According to revTPSS, Ni3GaGe4Si (Imm2) has a calculated band gap of 0.00 eV.
According to r2SCAN+rVV10, CoGa₂Ir (No. 225) (no spin) has a formation energy of -0.31 eV/atom.
According to r2SCAN, the (11-22) surface of BaPtSb (P-6m2) has a surface energy of 0.68 J/m2.
At the r2SCAN level, Ti7V2PbSnC8 (P3m1) shows a calculated band gap of 0.00 eV.
At the r2SCAN level, Ca₂Cl₃GeLaS₄ (No. 36) shows a density of 3.36 g/cm³, an energy above competing phases of -10 meV/atom and a cohesive energy of 4.56 eV/atom. As measured, Ca2Cl3GeLaS4 (hexagonal, P63mc) has a density of 3.363 g/cm³ (calculated from X-ray cell).
According to r2SCAN, Ge₂LaRh (No. 63) has a formation energy of -0.93 eV/atom.
According to HSE06, AuLuO₂ (No. 166) has a calculated least direct gap of 3.52 eV.
According to r2SCAN+rVV10, AsRh₂Th (No. 33) has a density of 11.61 g/cm³, a cohesive energy of 6.27 eV/atom and a states at Fermi level of 0.464 per eV per atom.